Simulation summary

We ran WC on In₄P₃As (space group I2₁2₁2₁) (remark: doubtful: it includes the strain energy of another functional's geometry) and found that its ΔH_f is -0.19 eV atom⁻¹.

We ran vdW-DF-C09 on a Hf atom occupying a Zr lattice site (HfZr) (8-fold site) in Rh₃MnZr₄ (space group P4/mmm) (1 in 16) (remark: doubtful: it includes the strain energy of another functional's geometry) and found that its energy of substitution is -0.16 eV.

When a Cd atom occupying a Zn lattice site (CdZn) in ZnMg₂Sb₂ (space group P3m1) (1 in 9) is calculated with r2SCAN meta-GGA, the unit-cell edge length a is 4.451 Å, the unit-cell parameter c is 7.260 Å, the average distance from the impurity site to the 7 nearest atoms is 3.035 Å and the lattice volume change on a per-atom basis is 0.787 %.

We ran r2SCAN+rVV10 on the (001) surface of AuAl8 (space group I4/mmm) (8.0 Å film) and found that its near-Fermi-level density of states (DOS, window half-width ≈ 0.2 eV) is 0.449 states/eV per atom.

When PtCuAl3 (space group P3m1) is calculated with GGA-PBEsol (remark: without LO-TO splitting), the top zone-centre optical mode is 375 cm⁻¹.

We ran r2SCAN+SOC on Ir₃Ru (space group P4/mmm) and found that its near-Fermi-level density of states (DOS, window half-width ≈ 0.2 eV) is 0.888 states/eV per atom and its mean magnitude of the group velocity on the Fermi surface is 6.221 10⁵ m/s.

When the Mo₂W₃Ge₂Si₈(0 0 1) surface (space group C2/m) (11.4 Å film) is calculated with GGA-PBEsol, the near-Fermi-level density of states (DOS, window half-width ≈ 0.2 eV) is 0.505 states/eV per atom.

When a neutral vacant As site (VAs) in Zn₄CsP₂As (space group P4/mmm) (32-atom cell) is calculated with DD-RSH-CAM (remark: doubtful: a hybrid seldom loses a moment, so this one has probably kept a false state from its start), the calculated widest DOS gap near the Fermi level E_F is 0.489 eV, the calculated energy gap between occupied and unoccupied states is 0.000 eV, the total spin magnetic moment of the cell is 0.000 μB and the largest single-site spin moment (m_max) is 0.000 μB.

When Ni₂PtB (space group Cmcm) is calculated with r2SCAN meta-GGA, the calculated band gap is 0.00 eV.

When Ba2LaNbO6 (space group C2/m) is calculated with HSE06 hybrid DFT, the calculated widest DOS gap near the Fermi level E_F is 4.601 eV and the calculated energy gap between occupied and unoccupied states is 4.601 eV.

When neutral antisite Ga on the In sublattice (GaIn) in GaInSe₃ (space group C2/m) (30-atom cell, from the pure elements) is calculated with r2SCAN+rVV10 (remark: doubtful: it includes the strain energy of another functional's geometry), the formation enthalpy is 0.30 eV.

We ran MACE-MPA-0 (machine-learned potential) on the (110) surface of CdHgTe2 (space group I-42d) (13.8 Å film) and found that its surface formation energy is 0.13 J/m².

We ran GGA-PBEsol on the CuHf₂Si₄(0 0 1) surface (space group Cmcm) (5.5 Å film) and found that its surface formation energy is 2.10 J/m².

When a neutral Ir vacancy in Ti3Ir2Pd (space group P4/mmm) (24-atom cell) is calculated with vdW-DF2, the near-Fermi-level density of states (DOS, window half-width ≈ 0.4 eV) is 1.073 states/eV per atom.

When a Tl atom occupying an Al lattice site (TlAl) in AlZn₃Pd₄Sr₂ (space group P4̄m2) (1 in 4) is calculated with MS-PBEl (remark: doubtful: it includes the strain energy of another functional's geometry), the energy of substitution is 0.87 eV.

When the Cu₂PtRh(112̄0) surface (space group R3m) (4.0 Å film) is calculated with GGA-PBEsol, the near-Fermi-level density of states (DOS, window half-width ≈ 0.2 eV) is 1.413 states/eV per atom.

We ran PET-OMAD-S+D3(BJ) (machine-learned potential) on ZnHg₂STe₂ (space group I4̄m2) and found that its ΔH_f is -0.18 eV atom⁻¹.

When the Zn₂HgS₃(0 1 0) surface (space group Fdd2) (17.6 Å film) is calculated with r2SCAN meta-GGA, the EA is 4.39 eV.

When the Al₄GaN₂P₃(1 0 0) surface (space group I4̄m2) (5.4 Å film) is calculated with HISS (remark: doubtful: it includes the strain energy of another functional's geometry), the surface formation energy is 1.16 J/m².

When a sheet of TiMoS4 (space group Cm) (2 layers) is calculated with BEEF-vdW, the EA is 6.37 eV.

We ran r2SCAN meta-GGA on a neutral Ga vacancy in In2GaP3 (space group P-4m2) (24-atom cell) (remark: doubtful: the moment doesn't fit the electron count, so bands are partly filled on this k-mesh) and found that its calculated widest DOS gap near the Fermi level E_F is 0.571 eV and its calculated energy gap between occupied and unoccupied states is 0.000 eV.

When SnZrHf (space group Pnma) is calculated with GGA-PBEsol, the near-Fermi-level density of states (DOS, window half-width ≈ 0.4 eV) is 0.799 states/eV per atom, the shear modulus (VRH average) is 56.16 GPa, the modulus of elasticity (Hill average) is 145.7 GPa, the Poisson's ratio (Hill) is 0.297, the longitudinal sound velocity v_l (polycrystalline) is 4.389 km/s and the polycrystalline transverse sound velocity is 2.359 km/s.

When Zr₆N₇Br (space group P1) (close pair) is calculated with r2SCAN meta-GGA, the closest separation of the Br atom pair is 3.395 Å.

When an In atom occupying an Al lattice site (InAl) in AlTi₃B₄ (space group Pmmm) (1 in 4) is calculated with r2SCAN meta-GGA, the unit-cell edge length a is 3.037 Å, the cell length b is 3.297 Å, the unit-cell parameter c is 8.342 Å, the average distance from the impurity site to the 2 nearest atoms is 2.459 Å and the lattice volume change on a per-atom basis is 1.802 %.